Simulation summary

r²SCAN predicts that the (10-10) Hf2ScN3 surface (P-3m1, trigonal) (film thickness 8.2 Å) has a surface energy per unit area of 3.1 J m⁻².

MACE-MPA-0 (machine-learned potential) predicts that the (11-20) surface of Ge2SeTe (R3m) (8.2 Å film) has a surface energy per unit area of 0.2 J m⁻².

PBEsol gives Ag2Ta5Hf (P-4m2, tetragonal) a DOS near E_F (about ±0.4 eV) of 1.006 states/eV per atom and a ΔH_mix relative to Ta3Ag (Pm-3n) and Hf3Ag (Pm-3n) of -4.252 meV atom⁻¹.

PBEsol gives lead replacing molybdenum (PbMo) (site 4 of 4) in Mo7W5 (P2/m, monoclinic) (1/14 substitution) a substitutional energy of 2.9 eV.